{"compound": "gersdorffite (NiAsS)", "space_group": "#198", "system": "neutral S(As), 24-atom supercell", "method": "DFT-LDA", "DOS near E_F (about ±0.4 eV) [states/eV per atom]": 0.534}
{"compound": "MgSc4PdCu2", "space_group": "#166", "method": "r²SCAN+D3(BJ)", "remark": "doubtful: it includes the strain energy of another functional's geometry", "formation enthalpy [eV/atom]": -0.36}
{"compound": "Rh3Ni4", "system": "(001)-oriented film, approximately 12 Å thick, {100} in cubic notation, with cobalt replacing the outermost rhodium", "method": "hybrid DFT (HSE06)", "DOS near E_F (about ±0.2 eV) [states/eV per atom]": 0.276, "spin polarization around the Fermi energy [%]": -13.57, "largest local spin magnetic moment μ_spin [Bohr magnetons]": 1.991}
{"compound": "Ca2Pd", "space_group": "#157", "system": "Ag(Pd) (site 2 of 2), 1 in every 9 substituted", "method": "r²SCAN+rVV10", "DOS near E_F (about ±0.4 eV) [states/eV per atom]": 0.482}
{"compound": "spinel CdIn2O4", "space_group": "Fd-3m", "system": "Co substituting for In, 12.5% Co", "method": "hybrid DFT (HSE06)", "calculated widest gap in the density of states around E_F [eV]": 2.499, "calculated energy separation between the highest filled and lowest empty states [eV]": 2.499}
{"compound": "Au2GaSb", "space_group": "#122", "method": "PET-OMat-S (machine-learned potential)", "formation enthalpy [eV/atom]": -0.07}
{"compound": "Ti3Ir2CoGa2Al", "space_group": "Amm2", "method": "DFT (PBEsol)", "a-axis lattice constant [Å]": 2.929, "lattice parameter b [Å]": 12.34, "c [Å]": 7.097, "crystal density [g/cm^3]": 9.755, "average nearest-neighbour interatomic distance [Å]": 2.542, "average distance from Ga to its 12 nearest neighbors [Å]": 2.744}
{"compound": "InB4N4P", "space_group": "#160", "system": "neutral N(P), 40-atom supercell, referenced to the pure elements", "method": "DFT-LDA", "remark": "doubtful: it includes the strain energy of another functional's geometry", "formation enthalpy [eV]": -1.53}
{"compound": "K2BaCuN6O12", "space_group": "Fmmm", "system": "neutral N vacancy (site 2 of 3), 44-atom cell, from the pure elements", "method": "DFT (r2SCAN)", "formation enthalpy [eV]": 1.06}
{"compound": "orthorhombic perovskite SrZrO3", "space_group": "#62", "system": "Ta(Zr), 1 in every 8 substituted", "method": "MACE-MPA-0 (machine-learned potential)", "substitution energy [eV]": 1.09}
{"compound": "LaPt4Ag", "space_group": "#216", "system": "Cu(Pt), 1 in every 16 substituted", "method": "r²SCAN+rVV10", "remark": "doubtful", "substitution energy [eV]": 0.62}
{"compound": "δ-Al3Ni2", "system": "As(Ni), 1 in every 18 substituted", "method": "DFT-LDA", "remark": "doubtful: it includes the strain energy of another functional's geometry", "substitution energy [eV]": 2.32}
{"compound": "Ba3V4O13", "space_group": "#15", "system": "Br(O) (site 1 of 7), 1 in every 26 substituted", "method": "DFT (r2SCAN)", "substitution energy [eV]": 3.93}
{"compound": "HfZr2Zn3", "space_group": "#123", "method": "PET-OMat-S (machine-learned potential)", "elastic constant C44 [GPa]": 68.70, "Hill-averaged Poisson ratio": 0.337, "polycrystalline longitudinal elastic wave velocity v_l [km s⁻¹]": 4.378, "S-wave velocity of the polycrystalline material [km s⁻¹]": 2.174, "elastic-constant Debye temperature T_D [K]": 275.0}
{"compound": "Ca2Pd3 (100)", "space_group": "#127", "system": "film thickness 10.5 Å", "method": "hybrid DFT (HSE06)", "remark": "doubtful: it includes the strain energy of another functional's geometry", "surface energy [J m⁻²]": 0.90}
{"compound": "SrMg5Te6", "space_group": "#12", "method": "hybrid DFT (HSE06)", "calculated band gap [eV]": 1.56}
{"compound": "Ca2SnBi4", "space_group": "#139", "system": "neutral V(Ca), 28-atom supercell, referenced to the pure elements", "method": "PET-OMat-S (machine-learned potential)", "formation enthalpy [eV]": 1.98}
{"compound": "LiLaC2O6", "space_group": "#15", "system": "neutral Li(La), 40-atom supercell, referenced to the pure elements", "method": "MACE-MPA-0 (machine-learned potential)", "formation enthalpy [eV]": 7.18}
{"compound": "MnVB6", "space_group": "Cm", "method": "MACE-MPA-0 (machine-learned potential)", "G_VRH [GPa]": 183.9, "Young's modulus (Voigt–Reuss–Hill average) [GPa]": 445.6, "max. Γ phonon freq. (computed cell) [1/cm]": 829.1, "formation energy referenced to the C2/m phases of VB3 and MnB3 [meV per atom]": 14.39, "Hill-averaged Poisson ratio": 0.212, "polycrystalline longitudinal elastic wave velocity v_l [km s⁻¹]": 10.34}
{"compound": "FeNbGe2 (100)", "space_group": "#129", "system": "film thickness 5.4 Å", "method": "PET-OMat-S (machine-learned potential)", "surface energy [J m⁻²]": 1.76}
{"compound": "Ti2MoGe6 (001)", "space_group": "#21", "system": "film thickness 13.4 Å", "method": "DFT-LDA", "E_vac − E_F [eV]": 4.09}
{"compound": "Y2Fe3Al", "space_group": "#166", "system": "neutral O(i), 24-atom supercell", "method": "DFT (PBEsol)", "DOS near E_F (about ±0.4 eV) [states/eV per atom]": 0.919, "spin polarization around the Fermi energy [%]": -18.97, "net spin magnetisation per cell [Bohr magnetons]": 13.26, "largest local spin magnetic moment μ_spin [Bohr magnetons]": 1.594}
{"compound": "Ta2NbC3", "space_group": "P-3m1", "system": "neutral Nb vacancy, 48-atom cell, from the pure elements", "method": "DFT (PBEsol)", "remark": "doubtful", "formation enthalpy [eV]": 4.87}
{"compound": "MgIn2Ga", "space_group": "I-4m2", "system": "(110) surface, 6.6 Å film", "method": "DFT (PBEsol)", "DOS near E_F (about ±0.2 eV) [states/eV per atom]": 0.482}
{"compound": "GaB4P5", "space_group": "#160", "system": "Sn(Ga), 1 in every 4 substituted", "method": "hybrid DFT (HSE06)", "DOS near E_F (about ±0.4 eV) [states/eV per atom]": 0.117}
{"compound": "Ca2NiSn2", "space_group": "#12", "system": "As(Sn) (9-fold site), 1 in every 12 substituted", "method": "vdW-DF-cx", "remark": "doubtful: it includes the strain energy of another functional's geometry", "substitution energy [eV]": -0.97}
{"compound": "VCrRuGa", "space_group": "#216", "method": "OFR2", "remark": "doubtful: it includes the strain energy of another functional's geometry", "formation enthalpy [eV/atom]": -0.27}
{"compound": "H2CdO2", "space_group": "#8", "system": "Ag(Cd), 1 in every 6 substituted", "method": "DFT-LDA", "remark": "doubtful: it includes the strain energy of another functional's geometry", "substitution energy [eV]": 2.52}
{"compound": "Mg3PtPd2Ga3", "space_group": "P-62m", "method": "DFT (PBEsol)", "calculated band gap [eV]": 0.00}
{"compound": "LaYO3", "space_group": "P6/mmm", "system": "(10-11) surface, 12.1 Å film", "method": "HSE12", "valence band maximum below the vacuum level [eV]": 5.03}
{"compound": "Ir4Co", "space_group": "#166", "method": "DFT (r2SCAN)", "elastic constant C13 [GPa]": 165.3, "elastic constant C33 [GPa]": 634.7, "elastic constant C44 [GPa]": 169.8, "largest local spin magnetic moment μ_spin [Bohr magnetons]": 1.959, "Hill-averaged Poisson ratio": 0.248, "polycrystalline longitudinal elastic wave velocity v_l [km s⁻¹]": 5.492}
{"compound": "Sr2CaSnTe4", "space_group": "#10", "system": "Al(Sn), 1 in every 4 substituted", "method": "hybrid DFT (HSE06)", "substitution energy [eV]": 0.81}